Calculated properties

r2SCAN gives B19 AuCd [Pmma] a mass density of 13.65 g cm⁻³, a cohesive energy (E_coh) of 2.46 eV/atom and an electronic density of states at the Fermi level N(E_F) of 0.252 per eV per atom. In experiments on AuCd (trigonal, P31m), the density is 14.02 g/cm³ (298 K, X-ray density, X-ray diffraction).
r2SCAN gives a (116) slab of Al6Cu2Ni [I4/mmm] (non-spin-polarized) a surface energy σ of 1.52 J/m².
r2SCAN predicts that MgAgAl [Cmcm] has a magnetic moment per atom of 0.00 μB per atom.
r2SCAN predicts that Mn2WP12 [C2/c] has an ε_∞ of 19.77, a frequency of the lowest-lying optical mode of 144 cm⁻¹, a highest zone-centre vibrational frequency including the LO shift of 533 cm⁻¹, a ⟨Z*⟩(Mn) of -6.69 e and a maximum principal refractive index n_max of 4.49.
HSE06 predicts that ReTa5Cs6OCl2F32 [P1] has a calculated electronic band gap E_g with SOC included of 2.92 eV.
Boltzmann equation in r²SCAN gives IrCuO2 [R-3m] (temperature: 300) an average lattice thermal conductivity at 300 K (r2SCAN) of 77.0 W/mK, a κ_lat along the lowest-conductivity axis (T = 300 K, BTE, r²SCAN) of 57.74 W/mK, a κ_L anisotropy (max/min) at 300 K from the r²SCAN phonon BTE of 1.50, a mean phonon Γ/ω at 300 K (r2SCAN BTE) of 0.26 % and a relative coherence contribution to the lattice thermal conductivity at 300 K (BTE, r2SCAN) of 0.08 %.
r2SCAN gives a (110) slab of Nb2Ta13 [P42/mnm] a surface energy σ of 2.69 J/m².
r2SCAN predicts that Ti5Mg4N9 [C2/m] has an average volume per atom of 9.7 Å³ per atom.
AMSET (on HSE06's bands) gives Pb4SrTe5 [Immm] (wavelength: 850, thickness: 600, diameter: 5, bias: 1.2, gap: HSE06, bands: hse06) an electron mobility in the photodiode of 410.7 cm²/Vs and a μ_p in the photodiode of 162.1 cm²/Vs.
r2SCAN gives Al2Li3Ge3 [P63/mcm] an intermediate-to-maximum principal plasma frequency ratio of 0.46, a solar absorptivity of a planar surface of 35 %, a visible light transmission (VLT) at 10 nm film thickness of 18 %, a plasmonic FOM (−Re ε/Im ε) at 532 nm of 0.22, a power reflection coefficient at 532 nm of 63 % and a polarization-dependent reflectance difference (532 nm) of 20 points.
r²SCAN+U predicts that FeCuBi2O6 [R3] has a modulus of elasticity in shear of 57 GPa and a Young's modulus E of 147 GPa.
r2SCAN predicts that a (10-11) slab of Tc2MoC2 [P63/mmc] has a work function Φ of 4.76 eV.
r²SCAN+rVV10 gives a (001) slab of tellurium dioxide [Pbca] an IP of 6.19 eV.
r²SCAN+U predicts that CuHg3O4 [P21/c] has a modulus of elasticity in shear of 22 GPa and a Young's modulus E of 60 GPa.
r2SCAN predicts that indium monosulfide [Fm-3m] has a formation energy per atom of -0.54 eV/atom. As measured, InS (Pnnm) has a formation enthalpy of -33 kcal/mol (298 K).
r2SCAN gives VNbNiO6 [C2/m] a modulus of elasticity in shear of 74 GPa and a Young's modulus E of 190 GPa.